The C–vacancy pair in diamond cubic elemental silicon (Fd3̄m) (charge +1, spin 1/2, about C3v symmetry, nucleus: Si with 4 Si at 2.35 to 2.36 Å, 4.06 Å from the atom with the most spin, mean of 3 alike) was studied in PBEsol on HSE06 geometries (remark: sensitive to the k-mesh; the isotropic part lacks core polarization), where its isotropic ²⁹Si hyperfine parameter A_iso equals 2.37 MHz and its anisotropic HF interaction constant b for ²⁹Si (defined by A∥ = a + 2b) equals -0.87 MHz.